DFT results

formula; symmetry; method; bulk modulus [GPa]
Au₃GaAl₈; Pm3̄m; r2SCAN; 108
tungsten aluminium boride; I4₁/amd; r2SCAN; 245
CuGa₃O₆; Cm; r2SCAN+U; 172
B₅O₃N₃; P6̄2m; r2SCAN; 93
3R β-CuSCN; R3m; r2SCAN; 53
LiAu₂; Cmcm; r2SCAN; 98
CoHPO3·H2O; Ama2; r2SCAN+U+rVV10; 33
BaRh₄Si₃; P4/mmm; r2SCAN; 94
Mg₄Rh₃Pt₉; Pm3̄m; r2SCAN; 203
ZrCuSb2; Pmmn; r2SCAN; 94
Ba4N2I; P2/m; r2SCAN+rVV10; 31
Ti₁₃Nb₃As₁₂; R3; r2SCAN; 142
Mg₉Sb₂Te₆; P3̄m1; r2SCAN+rVV10; 50
GdBi₃O₆; P4̄; r2SCAN; 37
WMn2Pt5; Cmmm; r2SCAN; 226
magnesium molybdate; Cmcm; r2SCAN; 65
stannite-type CuZn₂GaS₄; -; r2SCAN; 82
GaAlSb₂; R3m; r2SCAN+rVV10; 57
FeAl₃₁O₄₈; P1; r2SCAN; 255
CaPb2MgTe2O12; I41md; r2SCAN+rVV10; 148
NbVO5; P4/n; r2SCAN+rVV10; 51
TbFeSi; P4/nmm; PBEsol; 101
In4Ga8O15(AsO4)2; P321; r2SCAN+rVV10; 133
Nb₁₈Sb₁₁Te₃₁; P3m1; r2SCAN+rVV10; 74
Mg₂RuO₄; P4₁22; r2SCAN; 163
Ba4Bi2O; I4mm; r2SCAN; 32
Cd3SeS2; Immm; r2SCAN; 78
ScMnP; P6̄2m; r2SCAN; 115
CaN₄; Cmmm; r2SCAN; 45
Ca2MgRe3; P63/mmc; r2SCAN; 126
MgMo₃S₄; P1̄; r2SCAN+rVV10; 73
Hf2Au2N; P-3m1; r2SCAN; 162